Simulation summary

CoAgAl₆ [P6̄m2, hexagonal] by EAM (force field) → softest optical mode frequency at q = 0 (negative if unstable) -32.71 1/cm
Ti₃MoC₄ [R3̄m, rhombohedral] by PET-MAD-S 1.6 (machine-learned potential) → softest optical mode frequency at q = 0 (negative if unstable) 88.47 1/cm
lithium gallium nitride (Li₃GaN₂) [Ia3̄, cubic], -3% equibiaxial strain in (110), other strain components zero by DFT-r2SCAN → softest optical mode frequency at q = 0 (negative if unstable) 163.1 1/cm, average high-frequency dielectric constant 4.629, mean long-wavelength refractive index 2.152
Mg₄ZrScFe₂Rh₈ [I4/mmm, tetragonal] by PET-OMat-S (machine-learned potential) → softest optical mode frequency at q = 0 (negative if unstable) 107.9 1/cm
NiAg₃ [P6₃/mmc, hexagonal] by EAM (force field) → softest optical mode frequency at q = 0 (negative if unstable) 55.39 1/cm
Sc5Ru4In [P4/mmm] by PET-OMat-S (machine-learned potential) → softest optical mode frequency at q = 0 (negative if unstable) 47.19 1/cm
TaNb₂VN₄ [Pmm2, orthorhombic], biaxially strained by +1% in the (001) plane by DFT-PBEsol → softest optical mode frequency at q = 0 (negative if unstable) 180.0 1/cm
SrPbSSe [R3m, rhombohedral] by DFT (LDA) → softest optical mode frequency at q = 0 (negative if unstable) 68.05 1/cm
LaCoIrAsP [C222, orthorhombic] by DFT-PBEsol → softest optical mode frequency at q = 0 (negative if unstable) 32.77 1/cm
HfPt2P2 [P-3m1] by PET-OMat-S (machine-learned potential) → softest optical mode frequency at q = 0 (negative if unstable) 69.67 1/cm
Zr₅W₃ [P4/mmm, tetragonal] by SevenNet-l3i5 (machine-learned potential) (remark: doubtful: it relaxed to a cell whose proportions differ from the given one's by over 8%) → softest optical mode frequency at q = 0 (negative if unstable) 47.58 1/cm
Ti₃Mo₅ [Cmmm, orthorhombic] by MACE-MPA-0 (machine-learned potential) → softest optical mode frequency at q = 0 (negative if unstable) 150.2 1/cm
xenon (Xe) [P6₃/mmc, hexagonal], at 4.5 GPa by rVV10 → softest optical mode frequency at q = 0 (negative if unstable) 45.46 1/cm
FeNi₅ [P4/mmm, tetragonal] by EAM (force field) → softest optical mode frequency at q = 0 (negative if unstable) 122.8 1/cm
RuCu₈ [I4/mmm, tetragonal] by GFN1-xTB (tight binding) → softest optical mode frequency at q = 0 (negative if unstable) 77.91 1/cm
BaHfP2 [P4/nmm] by PET-OMat-S (machine-learned potential) → softest optical mode frequency at q = 0 (negative if unstable) 49.96 1/cm
K2Ca2SbBi [P4mm] by DFT (LDA) → softest optical mode frequency at q = 0 (negative if unstable) 55.35 1/cm
Fe₃Pt₄Al [Pmmm, orthorhombic] by PET-OMat-S (machine-learned potential) → softest optical mode frequency at q = 0 (negative if unstable) 65.17 1/cm
Pb₄CdS₅ [I4, tetragonal] by PET-OMAD-S (machine-learned potential) → softest optical mode frequency at q = 0 (negative if unstable) 35.90 1/cm
rock-salt NaF [Fm-3m], -0.8% biaxial strain in the (001) plane by DFT-PBEsol → softest optical mode frequency at q = 0 (negative if unstable) 235.1 1/cm, average high-frequency dielectric constant 1.886, mean long-wavelength refractive index 1.373, birefringence Δn (n_e − n_o) 0.002 [experiment: unstrained NaF (Fm-3m): electronic permittivity = 1.7 (square of refractive index), refractive index = 1.34]
TlAsH₄ [C2, monoclinic] by PET-OMat-S (machine-learned potential) → softest optical mode frequency at q = 0 (negative if unstable) -152.8 1/cm
Mg₂PdH₄ [I4/mmm, tetragonal] by PET-MAD-S 1.6 (machine-learned potential) → softest optical mode frequency at q = 0 (negative if unstable) 134.2 1/cm
PbSnMg2Se4 [R3m] by PET-OMat-S (machine-learned potential) → softest optical mode frequency at q = 0 (negative if unstable) 45.83 1/cm
zinc tin trioxide (ZnSnO₃) [R32, rhombohedral] by PBEsol+D3(BJ) → softest optical mode frequency at q = 0 (negative if unstable) 119.5 1/cm